First-principles data

ZnO (P63mc) with Ti on 2.78% of the Zn sites (1.2×10²¹ cm⁻³), periodic array of neutral dopants, at the undoped r2SCAN lattice, no spin-orbit coupling by HSE06 on r2SCAN geometries (remark: this method missed its lab check) => conductivity effective mass along c (pristine host, rigid-band model, same electron density) 0.520 m_0, Drude effective mass transverse to the c axis of the dopant-free host with the same number of electrons in rigid bands 0.540 m_0
TiCl4 adsorbed on zinc-blende ZnS(110), with one H2S for each top Zn, a third of them split into SH and H, coverage 0.82 per nm², intact by r2SCAN+rVV10 (remark: not checked against measurements) => E_ad (negative values indicate attraction to the surface) -0.64 eV